First-principles data

According to PET-OMat-S (machine-learned potential), LiLaPbP2 (Pmmm) (-0.75% biaxial strain in the (001) plane) has an energy relative to the unstrained cell of 1.084 meV/atom and a mean in-plane stress, positive in tension of -1.034 GPa.